DFT results

Crystal  Symmetry  Functional  Remark  Highest zone-center phonon [cm⁻¹]
PdMg  P4/mmm  PBEsol  without LO-TO splitting  258